{"formula": "Sc4Fe2InAl", "sg": "#47", "xc": "MACE-MPA-0 (machine-learned potential)", "volume [A^3/atom]": 18.1}
{"formula": "wurtzite InSb", "sg": "P63mc", "case": "at 0.5 GPa", "xc": "PBE0", "remark": "doubtful: the run may have ended in a false, metastable or unconverged electronic or spin state", "calculated band gap [eV]": 0.59, "observed": "InSb (zincblende, F-43m) at ambient pressure: band gap 0.18 eV (298 K)"}
{"formula": "BeIBr", "sg": "#46", "xc": "PET-OMAD-S+D3(BJ) (machine-learned potential)", "volume [A^3/atom]": 27.7}
{"formula": "Al2AsSbO8", "sg": "P222", "xc": "SevenNet-0+D3(BJ) (machine-learned potential)", "formation energy from the elements [eV atom⁻¹]": -1.66}